hydroxyl-terminated monoclinic ZrO₂ (1̄11) (terminal OH: 2.3 nm⁻², bridging OH: 2.3 nm⁻², H₂O: 2.3 nm⁻²), surface O atom (bonded to 2 H and Zr; donating an H bond to O; level with the surface's top heavy atom; one of 3 alike) by r2SCAN+rVV10 → shortest bond length O-H 0.97 Å, longest bond length O-H 1.01 Å, bond length O-Zr 2.32 Å, hydrogen-bond length from H to its acceptor (donated to O) 1.65 Å
Si₀.₅Ge₀.₅(100) passivated with OH on the Si end and H on the Ge end of every dimer, switching sides from one dimer to the next in the row, surface O atom (bonded to 2 H; accepting an H bond from O, donating an H bond to O; 0.4 Å above the adsorbate-free surface's top heavy atom) beside reacted H2O2 (split into O (on Si), OH (on Si) and H2O (with OH from the slab, with no bond to the surface)), at a coverage of 0.82/nm² by r2SCAN+rVV10 (remark: one random arrangement of the alloy; other products may be lower) → shortest bond length O-H 0.96 Å, longest bond length O-H 0.97 Å, hydrogen-bond length from H to its acceptor (accepted from O) 1.77 Å, hydrogen-bond length from H to its acceptor (donated to O) 2.00 Å
AlN(0001) with H₂O adsorbed on a quarter of the first-layer Al atoms and OH on all the others, surface O atom (bonded to 2 H and Al; donating an H bond to Cl, donating an H bond to O; level with the adsorbate-free surface's top heavy atom) beside reacted HfCl4 (split into Cl3Hf (on O) and Cl (with no bond to the surface)), at a coverage of 1.00/nm² by r2SCAN+rVV10 (remark: the slab has an unscreened polarization field; the surface is metastable, as it has a lower form; other products may be lower) → shortest bond length O-H 0.98 Å, longest bond length O-H 1.10 Å, bond length O-Al 1.81 Å, hydrogen-bond length from H to its acceptor (donated to O) 1.37 Å, hydrogen-bond length from H to its acceptor (donated to Cl) 2.16 Å
bare NiSi(010), in the setting Pnma, whose b is the shortest axis, O atom (bonded to 2 H, and to Si of the surface) of intact adsorbed H2O, coverage 0.89 per nm² by r2SCAN+rVV10 (remark: the thin slab distorts; the surface is metastable, as it has a lower form) → shortest bond length O-H 0.97 Å, longest bond length O-H 1.01 Å, bond length O-Si (to the surface) 1.90 Å, height above the adsorbate-free surface's top heavy atom 1.7 Å